Simulation summary

Task: estimate the DFT-LDA result for the (0001) surface of C40 NbSi2 (P6222) (6.6 Å film).
Answer: work function Φ 4.30 eV
In the lab, NbSi2 (P6222) shows a work function of 4.18 eV (298 K).

Task: estimate the PET-OMat-S (machine-learned potential) result for Ni2InSb (#31).
Answer: average volume per atom 17.0 Å³/atom

Q: What does PW91 give for a beta-silicon nitride(0001) slab (7.3 Å thick layer)?
A: The theoretical band gap is 1.92 eV.
In experiments on bulk Si3N4 (amorphous), the band gap is 5.0 eV (298 K).

Task: estimate the r2SCAN meta-GGA result for the (100) surface of NbMo (P2/m) (3.7 Å film).
Answer: theoretical band gap 0.00 eV

Task: estimate the optB88-vdW result for Ge4TeSe3 (R3m).
Answer: elastic stiffness c44 27.27 GPa, frequency of the highest optical mode at Γ in the computed cell 154.9 cm^-1, mixing energy relative to GeTe and GeSe in the R3m structure 17.60 meV/atom, polycrystalline Poisson's ratio ν (Hill average) 0.253, longitudinal wave velocity of the polycrystalline aggregate 3.568 km/s and isotropic aggregate VS 2.052 km/s

Task: estimate the PET-OMat-S (machine-learned potential) result for Mg4Se3S (#221).
Answer: average volume per atom 20.2 Å³/atom

Task: estimate the r2SCAN+D3(BJ)-ATM result for SnGeS4 (#88).
Answer: ⟨ε∞⟩ 5.591 and n∞ (orientational average) 2.365

Task: estimate the HSE06 hybrid DFT result for Hg6MgZnS6Se2 (#8) (remark: doubtful: it includes the strain energy of another functional's geometry).
Answer: mixing energy relative to Hg3ZnS3Se and Hg3MgS3Se in the Pm structure 0.336 meV/atom

Q: What does DFT (PBE) give for a wurtzite indium antimonide(11-20) slab (4.7 Å thick layer)?
A: The ionization energy is 5.00 eV.
As measured, InSb (F-43m) has an ionisation energy of 4.8 eV (photoemission threshold).

Task: estimate the rev-vdW-DF2 result for a sheet of alpha-tin monoselenide (thickness 1 layer).
Answer: enthalpy of formation -0.33 eV atom⁻¹

Q: What does DFT-LDA give for a L10 PtZn(110) slab (8.1 Å thick layer) (remark: doubtful)?
A: The mean density of states in a window of roughly ±0.2 eV centred on EF is 0.285 states/eV per atom.

Q: What does r2SCAN meta-GGA give for a neutral Ti vacancy (V_Ti) in B2 TiRu (#221) (32-site supercell)?
A: The average outward breathing displacement of the defect's nearest neighbours is 0.028 Å and the maximum host-atom displacement is 0.084 Å.

Q: What does revPBE give for a neutral S vacancy (V_S) in CdZnSSe (#160) (28-atom simulation cell, with respect to the elemental phases) (remark: doubtful: it includes the strain energy of another functional's geometry)?
A: The E_f is 2.06 eV.

Task: estimate the DFT (PBE) result for a Mg2Sn2As3(11-20) slab (#160) (10.1 Å thick layer).
Answer: work function Φ 4.18 eV

Task: estimate the PW91 result for NiAs-type VP (P63/mmc) (remark: doubtful: it includes the strain energy of another functional's geometry).
Answer: enthalpy of formation -0.82 eV atom⁻¹
Experimentally, it has a formation enthalpy of -255.2 kJ/mol (298 K, relative to red phosphorus).

Q: What does DFT-LDA give for a PbSnSb2(11-20) slab (#160) (8.3 Å thick layer)?
A: The work function Φ is 4.10 eV.